Calculated properties

hexagonal Ni$_6$ScP$_4$ [P$\bar{6}$m2] by r²SCAN => superconducting temperature at other mu star (0.10) 0.15 K, superconducting temperature at other mu star (0.16) 0.00 K
Sr3In5 [Cmcm] by r²SCAN => superconducting temperature at other mu star (0.10) 0.00 K, superconducting temperature at other mu star (0.16) 0.00 K
tetragonal Sn$_2$AgZr [P4/nmm] by PBEsol with spin–orbit coupling => superconducting temperature at other mu star (0.10) 0.52 K, superconducting temperature at other mu star (0.16) 0.00 K
eta-Sn$_4$Au [Ccce] by PBEsol with spin–orbit coupling => superconducting temperature at other mu star (0.10) 2.6 K, superconducting temperature at other mu star (0.16) 1.3 K